Simulation summary

K2CoO3 (C2/m) by r2SCAN -> magnetization M 0.0 μB/atom
SnCu3O5 (Pna21, #33) by r²SCAN+U -> bulk modulus B 138 GPa
Cs10MoAs14O3SI2 (P1), (100) surface by r²SCAN+rVV10 (remark: perhaps lowered by a distortion) -> γ_surf 0.2 J/m^2
Ni3Zn4Cd2Mg12O21 (Cm, #8) by r²SCAN+U -> G 100 GPa, E-modulus 251 GPa
fluorite-type Al2Pt (Fm-3m, #225), (110) face by r2SCAN -> γ_surf 1.5 J/m^2
In2Ni9V (P4/mmm, #123), (001) face by r2SCAN -> γ_surf 1.5 J/m^2
TaHfN3 (Cmcm, #63) by B3LYP -> calculated smallest direct gap 1.01 eV, ρ_calc 11.81 g/cc, energy above the lowest-energy combination of other phases 97 meV per atom
Pb2PdSe (R-3m, #166) by r²SCAN+rVV10 -> G 21 GPa, E-modulus 58 GPa
Sc2MgSe4 spinel by r2SCAN -> bulk modulus B 63 GPa
MoSrC (Pmmn, #59) by r2SCAN -> cell volume per atom 22 A^3/atom
Ba2AgC (Pbam) by r2SCAN -> cell volume per atom 36 A^3/atom
Hf2CO2 (P21/m, #11) by r²SCAN+rVV10 -> cell volume per atom 11 A^3/atom
NiAs-type PdSb by r²SCAN+rVV10 -> magnetization M 0.0 μB/atom
RuCuO3 (Imm2, #44) by r2SCAN -> magnetization M 0.3 μB/atom
Pt3NbSi (P4/nmm, #129), compare: mixture by RPBE -> electronic band gap from the Hammer–Hansen–Nørskov (RPBE) functional 0.00 eV
Pr2Cd3Sb4 (I4/mmm) by r²SCAN+rVV10 -> ΔHf -0.5 eV/atom
ordered MnCo2Sb0.5As0.5 (P4/mmm, #123), (112) face by r2SCAN -> γ_surf 1.5 J/m^2
PtRh11CrMo3 (Amm2, #38) by PBEsol -> G 142 GPa, E-modulus 366 GPa
PtCaH6 (F-43m, #216) by r2SCAN -> decomposition energy per H2 released 0.31 eV per molecule, first-step weight loss due to H2 release 0.84 %
RuSnBaO5 (R3m, #160) by r2SCAN -> ρ_calc 7.13 g/cc, energy above the lowest-energy combination of other phases 51 meV per atom, cohesive energy Ec 5.16 eV/atom, DOS at the Fermi level 0.11 per eV per atom
Sr2Mg12Pb7 (P-3) by r2SCAN -> cell volume per atom 27 A^3/atom
ordered BeZr0.5Ti0.5O3 (R-3, #148) by r2SCAN -> ρ_calc 4.28 g/cc, energy above the lowest-energy combination of other phases 146 meV per atom, cohesive energy Ec 6.67 eV/atom
InKSe2 (C2/c, #15) by r²SCAN+rVV10 -> bulk modulus B 23 GPa
Co3Rh4Be3 (P4/mmm) by PBEsol -> maximum local magnetic moment 1.89 μB, μ_0M_s 0.00 T, magnitude of the spin polarisation of the Fermi-level density of states 0.00 %, FM stabilisation energy against the most favourable competing order -5 meV per magnetic atom
Hg2Cs2S3 (Amm2, #38) by r2SCAN -> ΔHf -0.8 eV/atom
RuFeMn2 (P4/mmm, #123), (221) face by r2SCAN -> work function φ 4.3 eV
V7LiAs8 (C2/m, #12), (110) face by r2SCAN -> work function φ 4.2 eV
Os2ScBC2 (P63/mmc, #194) by r2SCAN -> calculated bandgap 0.0 eV
Na2Cd3S6 (C2) by r²SCAN+rVV10 -> magnetization M 0.0 μB/atom
HfSc2N (P63/mmc, #194) by r2SCAN (remark: the magnetic order is undecided) -> magnetization M 0.2 μB/atom
Zn4SnP4 (P42/nmc), no spin by r²SCAN+rVV10 -> ΔHf -0.2 eV/atom
Nb2HfS2 (I4mm, #107) by MS2 -> ΔHf -1.0 eV/atom